Calculated properties

DFT-LDA predicts that KS (P63/mmc) (started as wurtzite) (remark: doubtful: it includes the strain energy of another functional's geometry) has a total energy with respect to the P-62m structure of 797.2 meV atom⁻¹.